Formula, Symmetry, Method, Result
Ag2HgGeS4, Pc, an optimally tuned hybrid (PBE-based), optimally tuned α_SR 25.2 %; spread of the Wannier function used for tuning 2.09 Å²
Ba₃CrO₅, No. 140, hybrid DFT (HSE06), theoretical minimum direct energy gap 3.24 eV
YAu₂(1 1 0), No. 139, DFT (r2SCAN), r²SCAN ΔE_ads(O) 0.163 eV; adsorption energy of OOH calculated with the r²SCAN functional 2.21 eV; atomic oxygen adsorption energy minus OOH adsorption energy from the r²SCAN meta-GGA -2.05 eV
Ba3Pt4Bi4, Immm, DFT (r2SCAN), ΔE_f -0.77 eV/atom